Q: What does r2SCAN+rVV10 give for the etch step SF6(g) → 2 F (each on 2 Ni) + SF4 (on 2 Ni), where the SF4 is held only through its F, with no bond from its S to the surface (SF6 breaking its S-F bond) on Ni (100) surface, no adsorbates (0.96 nm² cell)?
A: The Bader charge of the reacting S atom at the transition state is 3.49 e and the Bader charge of the reacting F atom at the transition state is -0.61 e.